DFT results

PBEsol ΔSCF on r2SCAN+rVV10 geometries run on clean (110) surface of RuAl, surface Ru atom (bonded to 6 Al and 4 Ru, and to Br of the adsorbate; 0.1 Å above the adsorbate-free surface's top heavy atom; one of 2 alike) beside intact adsorbed SiBr4, areal coverage of 1.00 per square nanometer (remark: its lab check passed, but had no case like this; at best metastable, as a reacted form is lower) finished: core-level Ru 3d5/2 binding-energy shift (relative to the substrate's own line) = 0.03 eV
optB88-vdW//rev-vdW-DF2 run on SiCl3N(CH3)2 adsorbed on the Si-terminated Mo5Si3(110) surface (remark: the same calculation in rev-vdW-DF2 missed its lab check on binding energies) finished: harmonic free energy of adsorption at 10 Pa (200 °C) = 0.62 eV, harmonic free energy of adsorption at 10 Pa (300 °C) = 0.89 eV, harmonic free energy of adsorption at 10 Pa (400 °C) = 1.16 eV
HSE06 on r2SCAN geometries run on amorphous InGaZnO4, Ga atom (bonded to 4 O; 3.10 Å from the defect) at an O vacancy holding two H (charge 0; as two H on metals; the missing O was bonded to 2 Ga and 1 Zn; nearest metals Ga at 1.9 Å, Zn at 2.1 Å, Ga at 2.5 Å, Ga at 3.1 Å and Zn at 3.4 Å) (remark: such values missed their lab check; a learned potential made the glass; the sign means little, as η is near 1) finished: quadrupole coupling C_Q of ⁷¹Ga = -17.8 MHz
r2SCAN ΔSCF run on amorphous In-Zn oxide (In:Zn = 1:5), defect-free, quenched sample 2 (remark: such values missed their lab check; a learned potential made the glass) finished: change in the mean binding-energy difference O 1s less In 3d (relative to crystalline In2O3) = -0.11 eV, change in the mean binding-energy difference O 1s less Zn 2p (relative to crystalline ZnO) = -0.46 eV
r2SCAN on r2SCAN+rVV10 geometries run on freestanding HfO2 membrane with (010) faces and 6 cation layers, derived from the polar oIII polymorph (Pca2_1), polar axis [001], HCl-covered surfaces (1 HCl/26 Å² each) (remark: not checked against measurements) finished: surface energy (mean of both faces, relative to the crystal and free HCl at 0 K) = 0.82 J/m², energy relative to the bulk monoclinic (P21/c) phase and free HCl at 0 K = 286.3 meV per cation, energy of the crystal that it was cut from relative to the bulk monoclinic (P21/c) phase = 61.7 meV per cation, energy change from the bare film (per HCl taken up, negative if favorable) = -2.070 eV
HSE06 hybrid DFT run on orthorhombic HgCa2 (space group Pnma), r²SCAN meta-GGA geometry, axes labelled c, a, b from longest to shortest finished: mean Fermi velocity = 4.91 ×10⁵ m/s
RPBE ΔSCF on r2SCAN+rVV10 geometries run on bare Cu(111), C atom (in CO; bonded to O, and to Cu of the surface) of reacted Cr(CO)6 (split into C5CrO5 (on Cu) and CO (on Cu)), coverage 1.14 per nm² (remark: its lab check passed, but had no case like this; other products may be lower) finished: core-level C 1s binding energy (from the Fermi level, calibrated to one measured line) = 285.97 eV
harmonic transition-state theory on RPBE//rev-vdW-DF2 run on reaction CH3O* + NH3* → CH3OH* + NH2* on N-terminated ε-TaN(10-11) finished: log10 of the forward rate constant in s⁻¹ (200 °C, per site at unit coverages) = -0.9, log10 of the forward rate constant in s⁻¹ (300 °C, per site at unit coverages) = 1.4, log10 of the forward rate constant in s⁻¹ (400 °C, per site at unit coverages) = 2.9, log10 of the backward rate constant in s⁻¹ (300 °C, per site at unit coverages) = 5.7
RPBE//rev-vdW-DF2 run on reaction Mo((CH3)3CN)(N(CH3)2)2* → Mo((CH3)3CN)(N(CH3)2)* + N(CH3)2* on Mo(110) finished: activation barrier from the adsorbed reactant = 0.90 eV
r2SCAN on r2SCAN+rVV10 geometries run on 2H-WSe2 (P63/mmc) substitutionally doped with arsenic to 5.0×10²⁰ cm⁻³ (1.56% of the selenium sites), layered bulk, neutral dopants in a periodic supercell, undoped r2SCAN+rVV10 lattice parameters, without SOC (remark: the same calculation in HSE06 missed its lab check; the sampled k-points may miss some valleys) finished: optical effective mass of the holes = 0.940 m_e, unscreened plasma energy = 0.860 eV
r2SCAN+SOC + Boltzmann transport with a constant relaxation time run on orthorhombic In2IrBa (space group Cmcm), after r2SCAN structural relaxation, unit cell with a < c < b (remark: the same calculation in r2SCAN missed its lab check on Hall coefficients for a constant mean free path; a component's sign depends on the scattering that is assumed; so anisotropic that a polycrystal's value can lie far from the mean) finished: ordinary weak-field Hall coefficient at 295 K (negative if electron-like) (field along a) = 4.35 ×10⁻¹⁰ m³/C, ordinary weak-field Hall coefficient at 295 K (negative if electron-like) (field along b) = 5.47 ×10⁻¹⁰ m³/C, ordinary weak-field Hall coefficient at 295 K (negative if electron-like) (field along c) = 3.27 ×10⁻¹⁰ m³/C, ordinary weak-field Hall coefficient at 295 K (negative if electron-like) (averaged over directions) = 4.36 ×10⁻¹⁰ m³/C
HSE06 ΔSCF on r2SCAN+rVV10 geometries run on Si(100)-(2×1):H,NH2 with one of each on every dimer and all NH2 along the same edge of the row, B atom (bonded to 3 Cl, and to N of the surface) of intact adsorbed BCl3, areal coverage of 0.85 per square nanometer (remark: not checked against measurements) finished: core-level B 1s binding-energy shift (relative to B bonded to 3 Cl in gaseous BCl3) = -3.17 eV